First-principles data

r2SCAN + Landauer transport run on the Σ75 (7-51)[11-2] symmetric tilt grain boundary in rock-salt HfN (remark: this method missed its lab check on pure metals' clean boundaries; may not be converged) finished: specific resistance = 1.30 fΩ m², mean electron reflection probability = 59.9 %, Landauer conductance per area = 0.4617 ×10¹⁵ S/m²
LDA + Landauer transport run on (22-43) boundary between twin-related grains of WC-type TaN (remark: the same calculation in r2SCAN missed its lab check on pure metals' clean boundaries; sensitive to the cell, as the crystal has few channels; its magnetic state is unsure) finished: specific resistance = 67.5 fΩ m²